formula, symmetry, system, theory, remark, result
CdMgS2, "I-42d, #122", -, DFT (PBEsol), -, electron effective mass 0.21 m_e
HfYC4, "Pmmm, #47", -, DFT (PBE), -, density of states within about 0.4 eV of the Fermi level 0.199 states/eV per atom
Al4Cu2NbTi, "P-4m2, #115", -, DFT (PBE), -, volume 15.2 Å³/atom
InS (indium monosulfide), -, "atomically thin sheet, double layer, interlayer rotation 180°, S at the In top site", DFT-LDA, -, electron affinity 5.09 eV
ZrAlFe4, F-43m, 1 + 1 superlattice, MACE-MPA-0 (machine-learned potential), -, volume 13.5 Å³/atom
HfTiSi2, P21/c, 2 + 2 superlattice, r2SCAN meta-GGA, -, mean distance from Ti to its 7 nearest neighbours 2.669 Å; mean distance from Hf to its 7 nearest neighbours 2.709 Å
HfSnCl8, P-1, 2 + 2 superlattice, PBE+D3(BJ), doubtful, electron effective mass 2.12 m_e
CuAu-ordered Ga2SbAs, P-4m2, 1 + 1 superlattice, DFT (PBEsol), -, density 5.458 g/cm³; mean distance to the nearest neighbour 2.523 Å; lattice constant a 4.167 Å; lattice constant c 5.889 Å; mean distance from Sb to its 4 nearest neighbours 2.612 Å; mean distance from As to its 4 nearest neighbours 2.493 Å
SnTiZrHfO8, "C222, #21", periodic 2/2 multilayer, DFT (PBEsol), -, electron effective mass 1.96 m_e
Co2CrTiSb2, "R3m, #160", -, DFT (PBE), doubtful, magnetic moment 0.33 μB/atom
SnZrS2Se2, "C2, #5", periodic 1/1 multilayer, DFT (PBE), -, electron effective mass 0.68 m_e
VScSi2, "Pmn21, #31", -, DFT (PBE), -, theoretical band gap 0.00 eV
Bi2Te3 (bismuth telluride), -, "atomically thin sheet, 2L, θ = 0°, Te aligned over a deeper Te atom", PBE+D3(BJ), -, ionization potential 4.96 eV
GaS, -, "sheet, two layers, parallel, S over S", PBE+D3(BJ), -, ionization potential 6.04 eV
SnMgAg2Y2, "P3m1, #156", periodic 1/1 multilayer, vdW-DF-cx, -, density of states within about 0.4 eV of the Fermi level 0.693 states/eV per atom
NbTiZrN3, "P3m1, #156", -, DFT (PBEsol), -, lattice constant a 3.097 Å; lattice constant c 7.598 Å; density 7.208 g/cm³; mean distance to the nearest neighbour 2.170 Å; mean distance from Nb to its 6 nearest neighbours 2.198 Å
CuPtCo, "Imm2, #44", -, DFT (PBEsol), -, density 14.14 g/cm³; mean distance to the nearest neighbour 2.561 Å; lattice constant a 2.657 Å; lattice constant b 3.614 Å; lattice constant c 7.769 Å; mean distance from Cu to its 12 nearest neighbours 2.602 Å
Sn2Co4VTi, "P4/nmm, #129", periodic 2/2 multilayer, DFT (PBEsol), doubtful, density of states within about 0.4 eV of the Fermi level 0.721 states/eV per atom; spin polarisation near the Fermi level 25.30 %
Bi2Te2Se, -, "atomically thin sheet, two monolayers in the same orientation, tellurium above tellurium", HSE06 hybrid DFT, -, electron affinity 4.39 eV
CrAlTa2Ti4C4, "P-6m2, #187", periodic 1/1 multilayer, r2SCAN meta-GGA, -, density of states within about 0.4 eV of the Fermi level 0.375 states/eV per atom; spin polarisation near the Fermi level 15.18 %; largest spin moment on one atom 3.144 μB
TiGeSi, "F222, #22", -, LAK, -, density of states within about 0.4 eV of the Fermi level 0.327 states/eV per atom
SnSSe, -, "atomically thin sheet, bilayer, 180° twist, S on top of S", optB86b-vdW, -, binding energy of the two layers 0.320 J/m²
SnCsClIBr, "Pmmm, #47", periodic 2/2 multilayer, AM05, -, hole mass (harmonic mean over directions) 0.402 m_e
CrMnN2F2, "Cmm2, #35", periodic 2/2 multilayer, HSE06 hybrid DFT, -, magnetic moment 0.83 μB/atom